Simulation summary

PET-OMATPES (a learned potential that was trained on r2SCAN), at its own relaxed structure and not DFT's gives Sc5Sn3 in P63/mcm a heat of formation of -0.76 eV atom⁻¹.